Simulation summary

compound & system & theory & remark & result \\
\hline
single K atom on freestanding graphene with an alternating N/O-substituted divacancy of 4 rim atoms & at the energy maximum along the penetration reaction coordinate & r2SCAN+rVV10 & the top is a crossing of two electronic states & shortest K-C distance 2.69 Å; deformation energy of the sheet 2.57 eV \\
amorphous InGaZnO4 with a low mass density of 5.24 g cm⁻³ & In atom (bonded to 4 O at 2.00 to 2.14 Å), defect-free, melt-quenched sample 7 & HSE06 on r2SCAN geometries & such values missed their lab check, which had only other elements; a learned potential made the glass & quadrupole coupling C_Q of ¹¹⁵In 302 MHz \\